compound & case & method & remark & AEA [eV] & vertical detachment energy of the anion [eV] \\
\hline
gaseous MgH(NH2) & name: amidohydridomagnesium & CCSD(T)//ωB97X-D3(BJ) & not checked against measurements; the ion is at best metastable & 0.14 & 0.65 \\